Calculated properties

orthorhombic Zr-Ni compound ZrNi₂ (Cmcm) | DFT (r2SCAN) | absorptive part of the interband relative permittivity at 3 eV 14 | absorptive part of the interband relative permittivity at 5 eV 9.0
NiCr3(OH)6Cl2 (R-3m) | r2SCAN+U | magnetic moment per atom 0.56 Bohr magnetons per atom
KAgPuTeSe2 (P21/m) | r2SCAN+rVV10 | formation energy from the elements -1.21 eV/atom
triclinic C₂₈H₃₂CdN₂O₄P₂S₄ (P-1) | hybrid DFT (HSE06) | calculated band gap Eg 2.84 eV
monoclinic CsLiCl₂ (cesium lithium chloride) (C2/c) | r2SCAN+rVV10 | mean Cs Bader volume 38.5 Å³ | mean Li Bader volume 3.4 Å³ | mean Cl Bader volume 36.6 Å³
cubic Cs₄SrCa₃Br₁₂ (cesium strontium calcium bromide) (Im-3m) | r2SCAN+rVV10 | effective mass of electrons 0.36 m₀
monoclinic NaPbCuS₂ (sodium lead copper sulfide) (P2/c) | r2SCAN shifted to the HSE06 gap | calculated absorption edge offset above Eg 1.04 eV | direct absorption onset at α = 10 μm⁻¹ 3.39 eV | 589 nm absorption coefficient due to k-conserving transitions 0.00 per μm | theoretical maximum power conversion efficiency of a 0.5 μm thick solar cell from direct absorption 3.9 %
trigonal CsHoSe₂O₈ (P-3) | DFT (r2SCAN) | mean Bader charge on cesium atoms 0.92 e | mean Bader charge on holmium atoms 2.33 e | mean Bader charge on selenium atoms 3.03 e | mean Bader charge on oxygen atoms -1.16 e